Computed values

uncovered Ir(111) surface, reaction NMe2* → MeN=CH2* + H* (ligand's decomposition on a metal; following HNMe2 → NMe2* + H), 1.02 nm² surface cell / rev-vdW-DF2//r2SCAN+rVV10 / barrier height 0.42 eV / E_a,rev 0.72 eV